Sr₈Pd₃In₄N₅ (#71) | DFT (r2SCAN) | Bader volume averaged over Sr sites: 19.9 Å^3 | Bader volume averaged over Pd sites: 25.1 Å^3 | Bader volume averaged over In sites: 36.9 Å^3 | Bader volume averaged over N sites: 17.1 Å^3
C₁₄H₁₂CdN₈S₂ (#2) | r²SCAN+rVV10 | Bader volume averaged over Cd sites: 15.6 Å^3 | Bader volume averaged over C sites: 9.4 Å^3 | Bader volume averaged over N sites: 16.0 Å^3 | Bader volume averaged over H sites: 6.3 Å^3 | Bader volume averaged over S sites: 30.3 Å^3
Ca₃Fe₂Ge₇ (#65) | DFT (r2SCAN) | Bader volume averaged over Ca sites: 13.5 Å^3 | Bader volume averaged over Fe sites: 14.7 Å^3 | Bader volume averaged over Ge sites: 23.2 Å^3
Ca2AgIn5 (I4/mmm) | DFT (r2SCAN) | Bader volume averaged over Ca sites: 14.2 Å^3 | Bader volume averaged over Ag sites: 26.5 Å^3 | Bader volume averaged over In sites: 28.5 Å^3
Ba₃P₃O₁₀Cl (#29) | DFT (r2SCAN) | Bader volume averaged over Ba sites: 24.8 Å^3 | Bader volume averaged over P sites: 2.9 Å^3 | Bader volume averaged over O sites: 16.4 Å^3 | Bader volume averaged over Cl sites: 35.1 Å^3
La₂Mg₃Cu₂Al (#8) | DFT (r2SCAN) | Bader volume averaged over La sites: 26.6 Å^3 | Bader volume averaged over Mg sites: 11.8 Å^3 | Bader volume averaged over Cu sites: 33.0 Å^3 | Bader volume averaged over Al sites: 24.8 Å^3
Y2CoPt3Ge4 (P-4m2) | DFT (r2SCAN) | Bader volume averaged over Y sites: 15.5 Å^3 | Bader volume averaged over Co sites: 14.2 Å^3 | Bader volume averaged over Pt sites: 23.5 Å^3 | Bader volume averaged over Ge sites: 15.9 Å^3
LaAuO3 (Pbcm) | DFT (r2SCAN) | Bader volume averaged over La sites: 17.9 Å^3 | Bader volume averaged over Au sites: 19.0 Å^3 | Bader volume averaged over O sites: 12.9 Å^3
V₄FeNi₁₅ (#123) | DFT (r2SCAN) | Bader volume averaged over V sites: 9.1 Å^3 | Bader volume averaged over Fe sites: 10.2 Å^3 | Bader volume averaged over Ni sites: 11.5 Å^3
Ba₆Sr₃In (#11) | DFT (r2SCAN) | Bader volume averaged over Ba sites: 53.9 Å^3 | Bader volume averaged over Sr sites: 62.2 Å^3 | Bader volume averaged over In sites: 63.1 Å^3
LiTl2CeBr6 (P21/c) | r²SCAN+U | Bader volume averaged over Li sites: 4.1 Å^3 | Bader volume averaged over Tl sites: 32.9 Å^3 | Bader volume averaged over Ce sites: 20.8 Å^3 | Bader volume averaged over Br sites: 39.7 Å^3
Mn₄GaAl₃ (#47) | DFT (r2SCAN) | Bader volume averaged over Mn sites: 14.8 Å^3 | Bader volume averaged over Ga sites: 16.9 Å^3 | Bader volume averaged over Al sites: 11.8 Å^3
Ba₆Au₃F (#36) | DFT (r2SCAN) | Bader volume averaged over Ba sites: 36.7 Å^3 | Bader volume averaged over Au sites: 53.3 Å^3 | Bader volume averaged over F sites: 17.2 Å^3
SrYCuSe₂S (#63) | DFT (r2SCAN) | Bader volume averaged over Sr sites: 19.1 Å^3 | Bader volume averaged over Y sites: 14.5 Å^3 | Bader volume averaged over Cu sites: 14.1 Å^3 | Bader volume averaged over Se sites: 32.7 Å^3 | Bader volume averaged over S sites: 26.7 Å^3
PdBiSb (#11) | r²SCAN+rVV10 | Bader volume averaged over Pd sites: 20.2 Å^3 | Bader volume averaged over Bi sites: 29.3 Å^3 | Bader volume averaged over Sb sites: 25.4 Å^3
NiTeO₄ (#74) | r²SCAN+U | Bader volume averaged over Ni sites: 9.3 Å^3 | Bader volume averaged over Te sites: 9.2 Å^3 | Bader volume averaged over O sites: 14.9 Å^3
Rb3BeCl5 (I4/mcm) | r²SCAN+rVV10 | Bader volume averaged over Rb sites: 27.1 Å^3 | Bader volume averaged over Be sites: 1.8 Å^3 | Bader volume averaged over Cl sites: 33.4 Å^3
MoRh₅ (#65) | DFT (r2SCAN) | Bader volume averaged over Mo sites: 12.2 Å^3 | Bader volume averaged over Rh sites: 14.3 Å^3
La₁₂MgFe₆ (#204) | DFT (r2SCAN) | Bader volume averaged over La sites: 30.3 Å^3 | Bader volume averaged over Mg sites: 38.2 Å^3 | Bader volume averaged over Fe sites: 24.4 Å^3
Ti₄Pd₅Al (#47) | DFT (r2SCAN) | Bader volume averaged over Ti sites: 10.7 Å^3 | Bader volume averaged over Pd sites: 20.1 Å^3 | Bader volume averaged over Al sites: 9.5 Å^3
InAs | r²SCAN+rVV10 | Bader volume averaged over In sites: 23.4 Å^3 | Bader volume averaged over As sites: 32.9 Å^3
Y5ScS6 (C2/m) | DFT (r2SCAN) | Bader volume averaged over Y sites: 15.1 Å^3 | Bader volume averaged over Sc sites: 11.5 Å^3 | Bader volume averaged over S sites: 26.6 Å^3
Zr₆PtSe₂ (#189) | DFT (r2SCAN) | Bader volume averaged over Zr sites: 17.6 Å^3 | Bader volume averaged over Pt sites: 26.7 Å^3 | Bader volume averaged over Se sites: 24.7 Å^3
Ba₂CrZrO₆ (#139) | r²SCAN+U | Bader volume averaged over Ba sites: 20.9 Å^3 | Bader volume averaged over Cr sites: 6.9 Å^3 | Bader volume averaged over Zr sites: 9.9 Å^3 | Bader volume averaged over O sites: 12.5 Å^3
CsNa₂Cd₂Cl₇ (#139) | r²SCAN+rVV10 | Bader volume averaged over Cs sites: 37.8 Å^3 | Bader volume averaged over Na sites: 8.5 Å^3 | Bader volume averaged over Cd sites: 15.8 Å^3 | Bader volume averaged over Cl sites: 31.3 Å^3
Ca2NiPtO6 (C2/m) | r²SCAN+U | Bader volume averaged over Ca sites: 11.5 Å^3 | Bader volume averaged over Ni sites: 8.2 Å^3 | Bader volume averaged over Pt sites: 11.2 Å^3 | Bader volume averaged over O sites: 12.0 Å^3
Ir₄SnSi₃ (#6) | DFT (r2SCAN) | Bader volume averaged over Ir sites: 20.0 Å^3 | Bader volume averaged over Sn sites: 15.4 Å^3 | Bader volume averaged over Si sites: 9.6 Å^3
Pt₁₁In₅ (#10) | DFT (r2SCAN) | Bader volume averaged over Pt sites: 18.0 Å^3 | Bader volume averaged over In sites: 13.3 Å^3
Cs₂Pd₂RhS₄ (#69) | r²SCAN+rVV10 | Bader volume averaged over Cs sites: 35.4 Å^3 | Bader volume averaged over Pd sites: 18.8 Å^3 | Bader volume averaged over Rh sites: 18.9 Å^3 | Bader volume averaged over S sites: 26.1 Å^3
BaLa₂F₈ (#12) | DFT (r2SCAN) | Bader volume averaged over Ba sites: 25.5 Å^3 | Bader volume averaged over La sites: 17.8 Å^3 | Bader volume averaged over F sites: 14.8 Å^3
Cs₂(UO₂)₂(SO₄)₃ (#113) | DFT (r2SCAN) | Bader volume averaged over Cs sites: 38.6 Å^3 | Bader volume averaged over U sites: 14.6 Å^3 | Bader volume averaged over S sites: 3.5 Å^3 | Bader volume averaged over O sites: 16.5 Å^3
TlHg₅Br₁₁ (#12) | r²SCAN+rVV10 | Bader volume averaged over Tl sites: 33.4 Å^3 | Bader volume averaged over Hg sites: 23.5 Å^3 | Bader volume averaged over Br sites: 34.1 Å^3